Calculated properties

GaInO5Sn (P2/m, monoclinic) was studied in HSE06, where its mean atomic volume equals 12.8 A^3/atom.

The (109) surface plane of CdZr2 (I4/mmm, tetragonal) was studied in r2SCAN, where its surface formation energy equals 1.56 J m⁻².